Simulation summary

Sn₃S₄Te₂ (P3m1)
functional: SCAN+rVV10
formation energy: -0.1 eV per atom

Ca₂TiS₂Se₂ (I4/mmm)
functional: DFT (PBEsol)
volume: 23 Å³ per atom